Calculated properties

PBEsol predicts that BiLiRhY (F4̄3m) has a lowest optical phonon at the zone centre (negative if imaginary) of 121.3 cm⁻¹.
PBEsol predicts that orthorhombic N₂SiZn (Pna2₁) (+1.8% shear strain between [001] and [100]) has a static dielectric constant of 9.8.
WC gives chalcopyrite MgP₂Si (-1.5% uniaxial strain along [001]) an energy relative to the unstrained cell of 0.399 meV/atom and a uniaxial stress, positive in tension of -0.398 GPa.
GFN1-xTB (tight binding) gives ε-NTi₂ (P4₂/mnm) (-1% biaxial strain in the (110) plane) a lowest optical phonon at the zone centre (negative if imaginary) of -140.5 cm⁻¹.
LDA gives Sn2In2STe4 (P-3m1) a bulk modulus of 39 GPa.
PBEsol gives As₂B₃Sb (I4̄m2) a volume of 14.9 Å³/atom.
LDA gives Sb₂Sn₂Te₅ (P3̄m1) a volume of 30.8 Å³/atom.
PET-OMAD-S (machine-learned potential) predicts that Al₂B₄N₅Sb (R3) has an elastic constant C44 of 80.95 GPa, a Poisson's ratio (Hill average) of 0.240, a longitudinal speed of sound in a polycrystal of 9.003 km/s, a transverse speed of sound in a polycrystal of 5.263 km/s and an elastic Debye temperature of 814.0 K.
HSE06 gives AlCuNiZr (P3̄m1) (remark: doubtful: it includes the strain energy of another functional's geometry) a formation energy of -0.52 eV/atom.
r2SCAN gives Cd₂S₅SeZn₄ (P1) (+3% uniaxial strain along [001], other dimensions held) a static dielectric constant of 9.5.
HSE12s gives AsN₂NbTa₂ (Amm2) a bulk modulus of 288 GPa.
r2SCAN gives CaMg3Se4 (Cm) (at 2 GPa) a lowest optical phonon at the zone centre (negative if imaginary) of 67.65 cm⁻¹, a mean electronic relative permittivity of 4.603 and a long-wavelength refractive index (mean over directions) of 2.146.